Calculated properties

[r2SCAN] substitutional Co on Ru sites at the RuAl(110)/TiN(111) interface (N-terminated TiN), most stable site, one solute atom per 1.64 nm², matched at 13:21 surface cells, rotated by 11.3°, TiN strained by 1.7% and -1.2% (remark: an idealized interface, with no sites tried inside the TiN): shortest Co-N distance from the solute = 1.89 Å, shortest Co-Al distance from the solute = 2.48 Å, Bader charge of the Co solute = -0.63 e, Hirshfeld magnetic moment of the Co solute = 1.11 μB, Voronoi volume of the Co solute = 11.9 Å³